Computed values

- PbGeSi (Imma): RPBE average DOS within approximately ±0.2 eV of the Fermi level 0.333 states/eV per atom
- InCuLi2As2 (R3m), at p = 10 GPa: DFT-PBEsol average DOS within approximately ±0.2 eV of the Fermi level 0.042 states/eV per atom
- In2Co3Ni3C2 (P-4m2): DFT-PBEsol average DOS within approximately ±0.2 eV of the Fermi level 0.804 states/eV per atom, spin polarization near the Fermi level -1.12 %, largest single-site spin moment (m_max) 0.124 Bohr magnetons
- PdCo2Fe (P4mm), biaxial ε_∥ = +3.6%, (110) plane: PW91 average DOS within approximately ±0.2 eV of the Fermi level 0.870 states/eV per atom, average v_F 3.336 10⁵ m/s, spin polarization near the Fermi level -63.84 %, largest single-site spin moment (m_max) 2.857 Bohr magnetons